{"formula": "N6 Zr5", "sg": "P-3m1", "case": "compare: mixture", "xc": "RPBE against the same mixture relaxed again", "E_RPBE(compound) − E_RPBE(competing-phase mixture) [meV atom⁻¹]": 85}
{"formula": "TiNb7N12", "sg": "Pm", "case": "compare: mixture", "xc": "RPBE against the same mixture relaxed again", "E_RPBE(compound) − E_RPBE(competing-phase mixture) [meV atom⁻¹]": 134}
{"formula": "As7 Na2 Te12", "sg": "C2/m", "case": "compare: mixture", "xc": "RPBE against the same mixture relaxed again", "E_RPBE(compound) − E_RPBE(competing-phase mixture) [meV atom⁻¹]": 92}
{"formula": "Be2 C2 Ta1", "sg": "P-3m1", "case": "compare: mixture", "xc": "RPBE against the same mixture relaxed again", "E_RPBE(compound) − E_RPBE(competing-phase mixture) [meV atom⁻¹]": 50}
{"formula": "Co4 Ge2 Si7 Th7", "sg": "Pm", "case": "compare: mixture", "xc": "RPBE against the same mixture relaxed again", "E_RPBE(compound) − E_RPBE(competing-phase mixture) [meV atom⁻¹]": 26}
{"formula": "Pt3 Rh6 Se16", "sg": "P2/m", "case": "compare: mixture", "xc": "RPBE against the same mixture relaxed again", "E_RPBE(compound) − E_RPBE(competing-phase mixture) [meV atom⁻¹]": 44}
{"formula": "Au1 Hf13 O42 Zn14", "sg": "P1", "case": "compare: mixture", "xc": "RPBE against the same mixture relaxed again", "E_RPBE(compound) − E_RPBE(competing-phase mixture) [meV atom⁻¹]": 89}
{"formula": "Ra3 Sn2 Te6", "sg": "R-3c", "case": "compare: mixture", "xc": "RPBE against the same mixture relaxed again", "E_RPBE(compound) − E_RPBE(competing-phase mixture) [meV atom⁻¹]": 35}